Simulation summary

Compound & Space group & System & Theory & Remark & Si displacement from the ideal lattice site, charge state +6 [Å] \\
\hline
ZnInGaO$_{4}$ (indium gallium zinc oxide) & No. 160 & substitutional Si impurity at the O site (SiO), 3a site, nearest neighbours 1 Zn + 3 In, d$_{avg}$ = 2.13 Å & hybrid DFT (HSE06) & this charge state isn't settled & 2.04 \\